DFT results

Pd2PbBi (Cmc21), r2SCAN structure, axes b < a < c by r2SCAN + Boltzmann transport with a constant mean free path (remark: not checked against measurements) → Δρ⊥/ρ0 (orbital, averaged over three axes, Bλ = 100 T·nm) 3.6 %, Δρ⊥/ρ0 (orbital, averaged over three axes, Bλ = 1000 T·nm) 64 %, orbital LMR at B × MFP = 100 T nm (mean of three axes) 1.5 %, orbital LMR at B × MFP = 1000 T nm (mean of three axes) 23 %
hexagonal LaIr3Ge2 (P6/mmm), r2SCAN structure by HSE06 + Boltzmann transport with a constant mean free path (remark: not checked against measurements) → Δρ⊥/ρ0 (orbital, averaged over three axes, Bλ = 100 T·nm) 1.8 %, Δρ⊥/ρ0 (orbital, averaged over three axes, Bλ = 1000 T·nm) 30 %, orbital LMR at B × MFP = 100 T nm (mean of three axes) 0.56 %, orbital LMR at B × MFP = 1000 T nm (mean of three axes) 11 %
C36 NbZn2 (P63/mmc), r2SCAN structure by LAK + Boltzmann transport with a constant mean free path (remark: not checked against measurements) → Δρ⊥/ρ0 (orbital, averaged over three axes, Bλ = 100 T·nm) 2.3 %, Δρ⊥/ρ0 (orbital, averaged over three axes, Bλ = 1000 T·nm) 61 %, orbital LMR at B × MFP = 100 T nm (mean of three axes) 0.60 %, orbital LMR at B × MFP = 1000 T nm (mean of three axes) 10 %
hexagonal SrHgSn (P63mc), r2SCAN structure by r2SCAN + SOC + Boltzmann transport with a constant mean free path (remark: not checked against measurements; its Fermi surface is small, so slight doping could change this greatly) → Δρ⊥/ρ0 (orbital, averaged over three axes, Bλ = 100 T·nm) 6.6 %, Δρ⊥/ρ0 (orbital, averaged over three axes, Bλ = 1000 T·nm) 210 %, orbital LMR at B × MFP = 100 T nm (mean of three axes) 2.2 %, orbital LMR at B × MFP = 1000 T nm (mean of three axes) 28 %
hexagonal Zr5Sb3S (P63/mcm), r2SCAN structure by LAK + Boltzmann transport with a constant mean free path (remark: not checked against measurements) → Δρ⊥/ρ0 (orbital, averaged over three axes, Bλ = 100 T·nm) 4.5 %, Δρ⊥/ρ0 (orbital, averaged over three axes, Bλ = 1000 T·nm) 92 %, orbital LMR at B × MFP = 100 T nm (mean of three axes) 2.1 %, orbital LMR at B × MFP = 1000 T nm (mean of three axes) 26 %
hexagonal LuAgSi (P-62m), r2SCAN structure by LAK + Boltzmann transport with a constant mean free path (remark: not checked against measurements) → Δρ⊥/ρ0 (orbital, averaged over three axes, Bλ = 100 T·nm) 2.9 %, Δρ⊥/ρ0 (orbital, averaged over three axes, Bλ = 1000 T·nm) 100 %, orbital LMR at B × MFP = 100 T nm (mean of three axes) 0.80 %, orbital LMR at B × MFP = 1000 T nm (mean of three axes) 16 %
orthorhombic Ag2BiO3 (Pnna), r2SCAN structure, axes a < b < c by PBEsol + Boltzmann transport with a constant mean free path (remark: not checked against measurements; its Fermi surface is small, so slight doping could change this greatly) → Δρ⊥/ρ0 (orbital, averaged over three axes, Bλ = 100 T·nm) 5.3 %, Δρ⊥/ρ0 (orbital, averaged over three axes, Bλ = 1000 T·nm) 140 %, orbital LMR at B × MFP = 100 T nm (mean of three axes) 3.2 %, orbital LMR at B × MFP = 1000 T nm (mean of three axes) 39 %
monoclinic NaGe6As6 (C2/m), r2SCAN structure, axes b < c < a by r2SCAN + SOC + Boltzmann transport with a constant mean free path (remark: not checked against measurements) → Δρ⊥/ρ0 (orbital, averaged over three axes, Bλ = 100 T·nm) 2.0 %, Δρ⊥/ρ0 (orbital, averaged over three axes, Bλ = 1000 T·nm) 60 %, orbital LMR at B × MFP = 100 T nm (mean of three axes) 0.96 %, orbital LMR at B × MFP = 1000 T nm (mean of three axes) 22 %
Nb3Al2C (P4132), r2SCAN structure by r2SCAN + Boltzmann transport with a constant mean free path (remark: not checked against measurements) → Δρ⊥/ρ0 (orbital, averaged over three axes, Bλ = 100 T·nm) 4.0 %, Δρ⊥/ρ0 (orbital, averaged over three axes, Bλ = 1000 T·nm) 140 %, orbital LMR at B × MFP = 100 T nm (mean of three axes) 1.5 %, orbital LMR at B × MFP = 1000 T nm (mean of three axes) 25 %
fcc cesium, r2SCAN structure by r2SCAN + SOC + Boltzmann transport with a constant mean free path (remark: not checked against measurements) → Δρ⊥/ρ0 (orbital, averaged over three axes, Bλ = 100 T·nm) 0.020 %, Δρ⊥/ρ0 (orbital, averaged over three axes, Bλ = 1000 T·nm) 0.54 %, orbital LMR at B × MFP = 100 T nm (mean of three axes) 0.024 %, orbital LMR at B × MFP = 1000 T nm (mean of three axes) 0.60 %
hexagonal ZrPtAl (P-62c), r2SCAN structure by LAK + Boltzmann transport with a constant mean free path (remark: not checked against measurements) → Δρ⊥/ρ0 (orbital, averaged over three axes, Bλ = 100 T·nm) 1.9 %, Δρ⊥/ρ0 (orbital, averaged over three axes, Bλ = 1000 T·nm) 60 %, orbital LMR at B × MFP = 100 T nm (mean of three axes) 0.94 %, orbital LMR at B × MFP = 1000 T nm (mean of three axes) 17 %
C15 TaV2 (Fd-3m), r2SCAN structure by HSE06 + Boltzmann transport with a constant mean free path (remark: not checked against measurements) → Δρ⊥/ρ0 (orbital, averaged over three axes, Bλ = 100 T·nm) 3.4 %, Δρ⊥/ρ0 (orbital, averaged over three axes, Bλ = 1000 T·nm) 69 %, orbital LMR at B × MFP = 100 T nm (mean of three axes) 1.4 %, orbital LMR at B × MFP = 1000 T nm (mean of three axes) 18 %
tetragonal Mg2Ir5SiB2 (P4/mbm), r2SCAN structure by HSE06 + Boltzmann transport with a constant mean free path (remark: not checked against measurements) → Δρ⊥/ρ0 (orbital, averaged over three axes, Bλ = 100 T·nm) 3.6 %, Δρ⊥/ρ0 (orbital, averaged over three axes, Bλ = 1000 T·nm) 80 %, orbital LMR at B × MFP = 100 T nm (mean of three axes) 2.5 %, orbital LMR at B × MFP = 1000 T nm (mean of three axes) 43 %
tetragonal Li2CuSn2 (I41/amd), r2SCAN structure by LAK + Boltzmann transport with a constant mean free path (remark: not checked against measurements) → Δρ⊥/ρ0 (orbital, averaged over three axes, Bλ = 100 T·nm) 2.4 %, Δρ⊥/ρ0 (orbital, averaged over three axes, Bλ = 1000 T·nm) 49 %, orbital LMR at B × MFP = 100 T nm (mean of three axes) 1.1 %, orbital LMR at B × MFP = 1000 T nm (mean of three axes) 19 %
C15 SrAl2, r2SCAN structure by r2SCAN + SOC + Boltzmann transport with a constant mean free path (remark: not checked against measurements) → Δρ⊥/ρ0 (orbital, averaged over three axes, Bλ = 100 T·nm) 1.3 %, Δρ⊥/ρ0 (orbital, averaged over three axes, Bλ = 1000 T·nm) 43 %, orbital LMR at B × MFP = 100 T nm (mean of three axes) 0.46 %, orbital LMR at B × MFP = 1000 T nm (mean of three axes) 9.4 %
La4B2CI5 (C2/m), r2SCAN structure, axes b < c < a by LAK + Boltzmann transport with a constant mean free path (remark: not checked against measurements; without dispersion, so weakly bound layers or chains may lie too far apart) → Δρ⊥/ρ0 (orbital, averaged over three axes, Bλ = 100 T·nm) 1.5 %, Δρ⊥/ρ0 (orbital, averaged over three axes, Bλ = 1000 T·nm) 140 %, orbital LMR at B × MFP = 100 T nm (mean of three axes) 0.93 %, orbital LMR at B × MFP = 1000 T nm (mean of three axes) 40 %